Simulation summary

formula & system & functional & remark & result \\
\hline
amorphous InGaZnO4 of low density (5.24 g/cm³) & O atom (bonded to 1 In, 1 Ga and 1 Zn; 3.36 Å from the defect) at an O vacancy (charge +2; the missing O was bonded to 2 Ga and 2 Zn; nearest metals Zn at 1.8 Å, Zn at 2.5 Å, Ga at 2.5 Å, Ga at 2.6 Å and Zn at 3.5 Å) & DFT (r2SCAN) & not checked against measurements; a learned potential made the glass; includes a lasting rearrangement of the glass; without the cell's charged background, about 0.2 eV higher per unit of positive charge; with the core hole its sign may differ & initial-state ΔBE(O 1s) vs. the O mean in the defect-free film -0.07 eV; O 1s BE shift (initial state only, same atom, defective minus pristine) 0.27 eV \\
amorphous SiO$_2$ with a surface OH density of 4.1 nm⁻² & band of the antisymmetric Si-O stretch of OH bonded to Si (mixed with the bend of OH bonded to Si; motion of the slab's own bonds; one mode per cell) at the reacting site after the step O-H* + SiMe3Cl → O-SiMe3* + HCl, cell area 1.5 nm² & DFT (PBEsol) & such values missed their lab check in r2SCAN+rVV10; one small patch, and a learned potential made the glass; the product may have lower forms & harmonic vibrational wavenumber ν̃ 1033 cm^-1 \\